DFT results

Formula; Space group; Theory; max. atomic-sphere spin moment ms [μ_B]
Cs3 La2 Pa1 S6; C2/m, monoclinic; r2SCAN+rVV10; 1.00